Calculated properties

MgV<sub>2</sub>O<sub>5</sub> in Cmcm, orthorhombic by r²SCAN+U → surface oxygen vacancy formation energy 3.55 eV
Ni<sub>4</sub>TiGeO<sub>8</sub> in Cm, monoclinic, element: O by r²SCAN+U → surface oxygen vacancy formation energy 3.26 eV
BiCoO(PO<sub>4</sub>) in P2<sub>1</sub>/c, monoclinic by r²SCAN+U → surface oxygen vacancy formation energy 3.78 eV
FeVMoO<sub>7</sub> in P-1, triclinic by r²SCAN+U → surface oxygen vacancy formation energy 2.87 eV
SrFe<sub>2</sub>(PO<sub>4</sub>)<sub>2</sub> in P2<sub>1</sub>/c, monoclinic by r²SCAN+U → surface oxygen vacancy formation energy 4.53 eV
HfSnO<sub>4</sub> in P2/c, monoclinic, element: O, face: (1 1 1) by r2SCAN → surface oxygen vacancy formation energy 2.83 eV
NiFe2O4 in P4122, element: O by r²SCAN+U → surface oxygen vacancy formation energy 1.57 eV
SrTa<sub>4</sub>O<sub>11</sub> in P6<sub>3</sub>22, hexagonal by r2SCAN → surface oxygen vacancy formation energy 5.38 eV
TaWO<sub>5</sub> in C2/c, monoclinic by r²SCAN+U → surface oxygen vacancy formation energy 3.95 eV
Hf<sub>3</sub>SiO<sub>8</sub> in I-42m, tetragonal, element: O by r2SCAN → surface oxygen vacancy formation energy 5.79 eV
Bi<sub>4</sub>Ta<sub>2</sub>O<sub>11</sub> in P-1, triclinic by r2SCAN → surface oxygen vacancy formation energy 3.22 eV
La5Mo2O12 in C2 by r²SCAN+U → surface oxygen vacancy formation energy 4.12 eV
Zn<sub>3</sub>Mn<sub>9</sub>O<sub>16</sub> in P-4m2, tetragonal by r²SCAN+U → surface oxygen vacancy formation energy 3.15 eV
Y2W2O7 in C2/m by r²SCAN+U → surface oxygen vacancy formation energy 3.81 eV
orthorhombic CrVO4 in Cmcm by r²SCAN+U → surface oxygen vacancy formation energy 2.09 eV
Sr<sub>3</sub>MoO<sub>6</sub> in R-3, rhombohedral by r²SCAN+U → surface oxygen vacancy formation energy 3.32 eV